Calculated properties

Crystal & Case & Theory & Transition-state C–O bond length for the bond being broken [Å] & ν‡ (magnitude of the imaginary frequency, fixed slab) [cm^-1] & net Bader charge of the adsorbate at the transition state [e] & ZPE difference between transition state and initial state [eV] \\
\hline
CO2* dissociation to CO* + O* over Si-terminated HfSi(210) (lattice constants b < c < a) & - & rev-vdW-DF2 & 1.74 & 419 & -1.52 & -0.08 \\
CH–O bond-breaking step HCO* → CH* + O* on Ni-terminated δ-Ni2Si(100) (b < a < c) with 15.3 Si nm⁻² preadsorbed & 1.05 nm² surface supercell & rev-vdW-DF2 & 1.76 & 403 & -2.43 & -0.06 \\
CH3OH* dissociation to CH3* + OH* on Rh(211) with 1.7 acac/nm² preadsorbed & 1.78 nm² cell, acac: acetylacetonate & rev-vdW-DF2 & 1.89 & 533 & -0.12 & -0.13 \\
dissociation of adsorbed HCHO into adsorbed CH2 and O on the Ru(0001) surface precovered with 1.9 MeCp ligands per nm² & 1.59 nm² surface supercell & rev-vdW-DF2 & 2.04 & 436 & -0.93 & 0.00 \\